1. ordered Zr0.875Ti0.125N (space group P4/mmm): SG4 electronic density of states near the Fermi level (within about 0.4 eV) 0.344 states/eV per atom
2. TiSn2 (space group Fddd): LDA electronic density of states near the Fermi level (within about 0.4 eV) 0.753 states/eV per atom
3. SrTcO3 (space group Imma): r2SCAN electronic density of states near the Fermi level (within about 0.4 eV) 0.642 states/eV per atom
4. CaYAu2Ga4 (space group Amm2): r2SCAN electronic density of states near the Fermi level (within about 0.4 eV) 0.256 states/eV per atom